{"compound": "gas-phase reaction CoI(CO)4 → Co(CO)4 + I", "method": "a collision-limit estimate on CCSD(T)//PBE0-D3(BJ)", "remark": "not checked against measurements; a large T1 diagnostic", "log10 of an upper bound on the high-pressure rate constant in s⁻¹ (200 °C)": -1.2, "log10 of an upper bound on the high-pressure rate constant in s⁻¹ (300 °C)": 2.0, "log10 of an upper bound on the high-pressure rate constant in s⁻¹ (400 °C)": 4.2}
{"compound": "an isolated pair of neutral Hf and Os atoms", "system": "lowest electronic state found, classical scattering by the repulsive part of the potential, by centre-of-mass energy", "method": "scalar-relativistic PBE0", "remark": "not checked against measurements", "momentum-transfer cross section (at 100 eV) [Å²]": 4.94, "momentum-transfer cross section (at 300 eV) [Å²]": 3.43, "momentum-transfer cross section (at 1000 eV) [Å²]": 2.11, "momentum-transfer cross section (at 3000 eV) [Å²]": 1.26}
{"compound": "amorphous mixed oxide of indium, gallium and zinc in the atomic proportions 10:1:1", "system": "O atom (bonded to 2 In and 2 Ga; 3.37 Å from the defect) at interstitial H (charge -1; as H on metal; nearest metals In at 1.8 Å, In at 2.7 Å, In at 2.7 Å, In at 3.1 Å and In at 3.1 Å)", "method": "DFT (r2SCAN)", "remark": "not checked against measurements; a learned potential made the glass; usually not the lowest form at this charge; without the cell's charged background, about 0.2 eV higher per unit of positive charge; with the core hole its sign may differ", "initial-state O 1s binding-energy shift (relative to its element's mean in the defect-free film) [eV]": -0.19, "initial-state O 1s binding-energy shift (relative to the same atom without the defect) [eV]": -0.05}
{"compound": "CH2CH adsorbed on Ru/Si-terminated CsCl-type RuSi(110)", "method": "rev-vdW-DF2", "shortest bond from adsorbate C to surface Si [Å]": 1.86, "shortest bond from adsorbate C to surface Ru [Å]": 2.22, "shortest bond from adsorbate H to surface Ru [Å]": 1.92, "longest C-H bond length within the adsorbate [Å]": 1.16, "C-C bond length within the adsorbate [Å]": 1.42}